Simulation summary

bare NiAl(110), reaction [C4H9S]* + MoCl5 → Cl* + [C4H9S]MoCl4 at a full inhibitor layer of butanethiol (bound by BuSH → C4H9S* + ½ H2; 6.5 per nm²), 0.92 nm² cell, gas at 10 Pa
functional: transition-state theory on rev-vdW-DF2//r2SCAN+rVV10
remark: not checked against measurements; an inhibitor lifts off the surface, over an unknown barrier; from a constrained structure, not a true saddle; includes a rearrangement of the surface; the top is only an upper limit; the top may be a constrained point on the way into the layer; with estimated vibrations
log10 of the reactive sticking coefficient at 400 °C: -15.2

clean Ru(0001), reaction C7H18NSi* + H2 → SiMe3(NEt2) + H* at a full inhibitor layer of (diethylamino)trimethylsilane (bound by SiMe3(NEt2) → SiC7H18N* + ½ H2; 1.9 per nm²), 1.57 nm² cell
functional: RPBE//r2SCAN+rVV10
remark: r2SCAN+rVV10 missed its lab check on layers' densities and losses; the saddle covers only part of the step
energy of the transition state with respect to the separated reactants: 0.12 eV
highest energy barrier from a minimum lying on the path itself: 0.85 eV

low-cristobalite SiO2(101) carrying 4.9 single (non-geminal) silanols per nm², MoCl5 adsorbed on a full inhibitor layer of (dimethylamino)trimethylsilane (bound by SiMe3(NMe2) + H* → SiC3H9* + C2H7N; 2.5 per nm²), less one molecule per cell,, 1.63 nm² cell
functional: rev-vdW-DF2//r2SCAN+rVV10
remark: not checked against measurements
ΔE_ads for the molecularly adsorbed state (negative = stable): -0.69 eV

bare Cu(111), reaction Ru(EtCp)2 → C14H17Ru* + H* (by C-H scission; Ru(EtCp)2 = bis(ethylcyclopentadienyl)ruthenium) at a full inhibitor layer of (dimethylamino)dimethyl(octyl)silane (bound by SiMe2(nOct)(NMe2) → SiC12H28N* + ½ H2; 1.3 per nm²), 1.48 nm² cell
functional: optB88-vdW//r2SCAN+rVV10
remark: not checked against measurements; an unconfirmed saddle; the inhibitors move aside, over an unknown barrier
energy of the transition state with respect to the separated reactants: 0.96 eV
activation barrier relative to the adsorbed state: 1.93 eV
change in transition-state energy on inhibition, inhibited minus uninhibited, most favourable site on each surface: 0.78 eV